Computed values

Compound & Space group & System & Functional & Remark & Result \\
\hline
TiMoSi & Pnma & - & vdW-DF-C09 & - & density of states within about 0.4 eV of the Fermi energy 0.524 states/eV per atom \\
RuWNb₂O₈ & Cmmm & - & r2SCAN+rVV10 & - & density of states within about 0.4 eV of the Fermi energy 0.291 states/eV per atom \\
MnV₃Zn₂O₈ & C2/m & - & PBEsol & - & density of states within about 0.4 eV of the Fermi energy 0.605 states/eV per atom; spin polarization around the Fermi energy -2.08 %; maximum local spin moment 3.290 μB \\
GaZr₄PN₂ & P6̄m2 & - & r2SCAN & - & density of states within about 0.4 eV of the Fermi energy 0.292 states/eV per atom \\
Sn₂RuZr₆ & P6̄2m & - & r2SCAN & - & density of states within about 0.4 eV of the Fermi energy 0.939 states/eV per atom \\
Nb₃O₂N & P4/mmm & - & PBEsol & - & density of states within about 0.4 eV of the Fermi energy 0.248 states/eV per atom; energy relative to the composition-weighted average of NbO and NbN in their Pm3̄m forms -101.7 meV per atom \\
C15 Al₂Yb & - & Si_Al center, substitution level 1/16 & r2SCAN & doubtful & density of states within about 0.4 eV of the Fermi energy 3.108 states/eV per atom \\
Pd7InSb2As2 & C2/m & neutral As-on-Pd antisite (12-fold site), 48-atom cell & r2SCAN+D3(BJ) & - & density of states within about 0.4 eV of the Fermi energy 0.335 states/eV per atom \\
Rh₆CaAs₄ & P6̄m2 & - & MS0 & - & density of states within about 0.4 eV of the Fermi energy 0.451 states/eV per atom \\
AgNb₆BaO₉ & Cm & close dopant pair & PBEsol & - & density of states within about 0.4 eV of the Fermi energy 0.266 states/eV per atom \\
RuTaTi₄ & C2/m & - & r2SCAN & - & density of states within about 0.4 eV of the Fermi energy 1.070 states/eV per atom \\
SnGe & P4̄m2 & neutral V_Ge center (next to 4 Sn), 32 atoms/cell & r2SCAN & - & density of states within about 0.4 eV of the Fermi energy 0.207 states/eV per atom \\